DFT results

compound; symmetry; case; method; theoretical band gap [eV]
Ag1 Sc1 Te2; #113; -; mBEEF; 0.6
S8 V1 Zr3; #166; -; PBEsol+DMFT; 0.0
In6N2AsPSb2; Cm; -; HSEsol; 0.0
BaOsCoO6; P312; (11-20) surface, 5.1 Å film; HSE12; 2.6
Cu2 Ga1 Zr1; #194; (10-10) surface, 3.6 Å thick layer; DFT-LDA; 0.0
Ba1 In3 Zn1; #107; (1 0 0) surface, 9.4 Å thick layer; PBEsol+D3(BJ); 0.0
WC-type RuB; -; (11-20) surface, 7.1 Å thick layer; r2SCAN meta-GGA; 0.0
Ge1 Na1 P1; #186; (10-10) surface, 12.5 Å thick layer; HSE06 hybrid DFT; 0.5
Mo5 Ti1 V6; -; (010)-oriented film, slab thickness ca. 13 Å, Miller indices {110} referred to the underlying cubic lattice; HSE06 hybrid DFT; 0.0
Co4PdNi; P3m1; (11-20) surface, 5.1 Å film; HSE06 hybrid DFT; 0.0
PdAuSn6Sb2; -; (100) film, about 12 Å thick (on the ordered crystal's own axes); DFT (PBEsol); 0.0
Hf4 Nb1 S10; #12; -; HSE06+D3(BJ); 0.0